First-principles data

Q: What does r2SCAN give for MnMo6V5 (space group Immm, #71)?
A: The states at the Fermi level per eV per atom of its element (V 3d) is 0.49, the states at the Fermi level per eV per atom of its element (Mo 4d) is 0.39 and the states at the Fermi level per eV per atom of its element (Mn 3d) is 0.65.

Task: estimate the r2SCAN result for Pd6MgLa (space group P4/mmm, #123).
Answer: states at the Fermi level per eV per atom of its element (La 5d) 0.64, states at the Fermi level per eV per atom of its element (La 4f) 0.032 and states at the Fermi level per eV per atom of its element (Pd 4d) 0.60

Task: estimate the r2SCAN result for Rh5MnS (space group P4/mmm, #123).
Answer: states at the Fermi level per eV per atom of its element (Mn 3d) 0.51, states at the Fermi level per eV per atom of its element (Rh 4d) 0.86 and states at the Fermi level per eV per atom of its element (S 3p) 0.16

Task: estimate the r2SCAN result for Mn2NbGa (space group P4/mmm).
Answer: states at the Fermi level per eV per atom of its element (Mn 3d) 0.73, states at the Fermi level per eV per atom of its element (Nb 4d) 0.34, states at the Fermi level per eV per atom of its element (Ga 4s) 0.036 and states at the Fermi level per eV per atom of its element (Ga 4p) 0.32

Task: estimate the r2SCAN result for CuHoAs2 (space group P4/nmm, #129).
Answer: states at the Fermi level per eV per atom of its element (Ho 5d) 0.13, states at the Fermi level per eV per atom of its element (Cu 3d) 0.096, states at the Fermi level per eV per atom of its element (As 4s) 0.023 and states at the Fermi level per eV per atom of its element (As 4p) 0.23

Q: What does r2SCAN give for Ga2In2Ca5 (space group Cmce, #64)?
A: The states at the Fermi level per eV per atom of its element (Ca 3d) is 0.34, the states at the Fermi level per eV per atom of its element (In 5s) is 0.036, the states at the Fermi level per eV per atom of its element (In 5p) is 0.66, the states at the Fermi level per eV per atom of its element (Ga 4s) is 0.011 and the states at the Fermi level per eV per atom of its element (Ga 4p) is 0.60.

Task: estimate the r2SCAN result for Co2CaSi2N (space group I4/mmm, #139).
Answer: states at the Fermi level per eV per atom of its element (Ca 3d) 0.21, states at the Fermi level per eV per atom of its element (Co 3d) 0.92, states at the Fermi level per eV per atom of its element (Si 3p) 0.20 and states at the Fermi level per eV per atom of its element (N 2p) 0.097

Q: What does r2SCAN give for CuPtCa2N (space group P4/mmm, #123)?
A: The states at the Fermi level per eV per atom of its element (Ca 3d) is 0.054, the states at the Fermi level per eV per atom of its element (Pt 5d) is 0.012, the states at the Fermi level per eV per atom of its element (Cu 3d) is 0.095 and the states at the Fermi level per eV per atom of its element (N 2p) is 0.16.

Q: What does r2SCAN give for Ga2Rh7Ca3 (space group R-3m, #166)?
A: The states at the Fermi level per eV per atom of its element (Ca 3d) is 0.087, the states at the Fermi level per eV per atom of its element (Rh 4d) is 0.51, the states at the Fermi level per eV per atom of its element (Ga 4s) is 0.028 and the states at the Fermi level per eV per atom of its element (Ga 4p) is 0.13.

Q: What does r2SCAN give for ZnPdBaSi2 (space group I-4m2, #119)?
A: The states at the Fermi level per eV per atom of its element (Ba 5d) is 0.42, the states at the Fermi level per eV per atom of its element (Pd 4d) is 0.27, the states at the Fermi level per eV per atom of its element (Zn 3d) is 0.015 and the states at the Fermi level per eV per atom of its element (Si 3p) is 0.44.

Q: What does r2SCAN+rVV10 give for SnLa4SbS2 (space group P2/m, #10)?
A: The states at the Fermi level per eV per atom of its element (La 5d) is 0.45, the states at the Fermi level per eV per atom of its element (La 4f) is 0.081, the states at the Fermi level per eV per atom of its element (Sn 5s) is 0.001, the states at the Fermi level per eV per atom of its element (Sn 5p) is 0.25, the states at the Fermi level per eV per atom of its element (Sb 5s) is 0.001 and the states at the Fermi level per eV per atom of its element (Sb 5p) is 0.093.

Q: What does r2SCAN give for BiNi2As (space group Pbcm, #57)?
A: The states at the Fermi level per eV per atom of its element (Ni 3d) is 0.63, the states at the Fermi level per eV per atom of its element (Bi 6s) is 0.064, the states at the Fermi level per eV per atom of its element (Bi 6p) is 0.37, the states at the Fermi level per eV per atom of its element (As 4s) is 0.070 and the states at the Fermi level per eV per atom of its element (As 4p) is 0.43.

Task: estimate the r2SCAN result for Co9VTa2 (space group P4/mmm, #123).
Answer: states at the Fermi level per eV per atom of its element (Ta 5d) 0.091, states at the Fermi level per eV per atom of its element (V 3d) 0.22 and states at the Fermi level per eV per atom of its element (Co 3d) 0.65

Task: estimate the r2SCAN result for Ga3La10As3 (space group P-62m, #189).
Answer: states at the Fermi level per eV per atom of its element (La 5d) 0.84, states at the Fermi level per eV per atom of its element (La 4f) 0.083, states at the Fermi level per eV per atom of its element (Ga 4s) 0.017, states at the Fermi level per eV per atom of its element (Ga 4p) 0.76, states at the Fermi level per eV per atom of its element (As 4s) 0.016 and states at the Fermi level per eV per atom of its element (As 4p) 0.082

Q: What does r2SCAN+rVV10 give for Mn3Ag4Te8 (space group R-3m, #166)?
A: The states at the Fermi level per eV per atom of its element (Ag 4d) is 0.14, the states at the Fermi level per eV per atom of its element (Mn 3d) is 0.29, the states at the Fermi level per eV per atom of its element (Te 5s) is 0.013 and the states at the Fermi level per eV per atom of its element (Te 5p) is 0.73.

Q: What does r2SCAN give for Zn3NiY3 (space group Imm2, #44)?
A: The states at the Fermi level per eV per atom of its element (Y 4d) is 1.10, the states at the Fermi level per eV per atom of its element (Ni 3d) is 0.40 and the states at the Fermi level per eV per atom of its element (Zn 3d) is 0.012.

Task: estimate the r2SCAN result for Sn2PtMg6 (space group Immm, #71).
Answer: states at the Fermi level per eV per atom of its element (Pt 5d) 0.058, states at the Fermi level per eV per atom of its element (Sn 5s) 0.053 and states at the Fermi level per eV per atom of its element (Sn 5p) 0.61

Task: estimate the r2SCAN result for Nb10Ge7 (space group P-31m, #162).
Answer: states at the Fermi level per eV per atom of its element (Nb 4d) 0.84, states at the Fermi level per eV per atom of its element (Ge 4s) 0.011 and states at the Fermi level per eV per atom of its element (Ge 4p) 0.12

Task: estimate the r2SCAN result for Zr3Ni2RhZn3 (space group P-62m).
Answer: states at the Fermi level per eV per atom of its element (Zr 4d) 1.01, states at the Fermi level per eV per atom of its element (Ni 3d) 0.37, states at the Fermi level per eV per atom of its element (Rh 4d) 0.43 and states at the Fermi level per eV per atom of its element (Zn 3d) 0.013

Q: What does r2SCAN give for Pt7MgSb2P2 (space group I4/mmm, #139)?
A: The states at the Fermi level per eV per atom of its element (Pt 5d) is 0.30, the states at the Fermi level per eV per atom of its element (Sb 5s) is 0.062, the states at the Fermi level per eV per atom of its element (Sb 5p) is 0.45 and the states at the Fermi level per eV per atom of its element (P 3p) is 0.48.

Q: What does r2SCAN give for ZrSc6Y2 (space group P6/mmm, #191)?
A: The states at the Fermi level per eV per atom of its element (Y 4d) is 0.91, the states at the Fermi level per eV per atom of its element (Sc 3d) is 1.14 and the states at the Fermi level per eV per atom of its element (Zr 4d) is 1.06.

Q: What does r2SCAN+rVV10 give for SnTe2 (space group P21/m)?
A: The states at the Fermi level per eV per atom of its element (Sn 5s) is 0.070, the states at the Fermi level per eV per atom of its element (Sn 5p) is 0.057, the states at the Fermi level per eV per atom of its element (Te 5s) is 0.009 and the states at the Fermi level per eV per atom of its element (Te 5p) is 0.21.

Q: What does r2SCAN give for Cu3Zn7 (space group C2/m)?
A: The states at the Fermi level per eV per atom of its element (Cu 3d) is 0.051 and the states at the Fermi level per eV per atom of its element (Zn 3d) is 0.005.

Q: What does r2SCAN give for Pd4Mg2Sr3 (space group C2/m, #12)?
A: The states at the Fermi level per eV per atom of its element (Sr 4d) is 0.54 and the states at the Fermi level per eV per atom of its element (Pd 4d) is 0.16.

Task: estimate the r2SCAN result for Mn2AgSe4 (space group P2/m, #10).
Answer: states at the Fermi level per eV per atom of its element (Ag 4d) 0.066, states at the Fermi level per eV per atom of its element (Mn 3d) 0.27 and states at the Fermi level per eV per atom of its element (Se 4p) 0.36

Q: What does r2SCAN give for Y3PtIn3Sn2 (space group P-62m)?
A: The states at the Fermi level per eV per atom of its element (Y 4d) is 0.72, the states at the Fermi level per eV per atom of its element (Pt 5d) is 0.46, the states at the Fermi level per eV per atom of its element (In 5s) is 0.11, the states at the Fermi level per eV per atom of its element (In 5p) is 0.26, the states at the Fermi level per eV per atom of its element (Sn 5s) is 0.056 and the states at the Fermi level per eV per atom of its element (Sn 5p) is 0.19.

Q: What does r2SCAN give for SnAl2Ga2 (space group P4/mbm, #127)?
A: The states at the Fermi level per eV per atom of its element (Ga 4s) is 0.11, the states at the Fermi level per eV per atom of its element (Ga 4p) is 0.25, the states at the Fermi level per eV per atom of its element (Al 3p) is 0.25, the states at the Fermi level per eV per atom of its element (Sn 5s) is 0.077 and the states at the Fermi level per eV per atom of its element (Sn 5p) is 0.39.

Q: What does r2SCAN give for Zr2Se (space group P63/mmc, #194)?
A: The states at the Fermi level per eV per atom of its element (Zr 4d) is 0.65 and the states at the Fermi level per eV per atom of its element (Se 4p) is 0.014.

Task: estimate the r2SCAN result for Mg3Au2 (space group I4/mmm).
Answer: states at the Fermi level per eV per atom of its element (Au 5d) 0.042

Q: What does r2SCAN give for Ni2Cu2Ga (space group C2/m)?
A: The states at the Fermi level per eV per atom of its element (Ni 3d) is 0.76, the states at the Fermi level per eV per atom of its element (Cu 3d) is 0.13, the states at the Fermi level per eV per atom of its element (Ga 4s) is 0.089 and the states at the Fermi level per eV per atom of its element (Ga 4p) is 0.33.

Q: What does r2SCAN give for Rh2MgLaSi2 (space group P-3m1, #164)?
A: The states at the Fermi level per eV per atom of its element (La 5d) is 0.55, the states at the Fermi level per eV per atom of its element (La 4f) is 0.11, the states at the Fermi level per eV per atom of its element (Rh 4d) is 0.46 and the states at the Fermi level per eV per atom of its element (Si 3p) is 0.39.

Q: What does r2SCAN+rVV10 give for RbCsPo5 (space group Cm, #8)?
A: The states at the Fermi level per eV per atom of its element (Po 6p) is 0.072.